Computed values

Q: What does r2SCAN on HSE06 geometries give for interstitial B in 4H-SiC (space group P63mc) (4H polytype, charge 0, spin 1/2, about Cs symmetry, nucleus: C with 4 Si at 1.88 to 1.91 Å, 2.99 Å from the atom with the most spin) (remark: this charge is never the stable one; in a test radical the isotropic part was over 25% off the all-electron value)?
A: The isotropic ¹³C hyperfine coupling a is 12.0 MHz and the axial ¹³C hyperfine coupling b (A∥ = a + 2b) is 0.99 MHz.

Task: estimate the DD-PBE0 on HSE06 geometries result for a vacancy of C next to a vacancy of C in C (space group Fd-3m) (charge 0, spin 1, about C2 symmetry, nucleus: C with 3 C at 1.50 to 1.51 Å, 2.64 Å from the atom with the most spin, mean of 2 alike) (remark: the ground state is unsure; may be spin-contaminated).
Answer: isotropic ¹³C hyperfine coupling a -34.0 MHz, axial ¹³C hyperfine coupling b (A∥ = a + 2b) -12.9 MHz and net spin on the atom (in its Voronoi cell) -0.253 electrons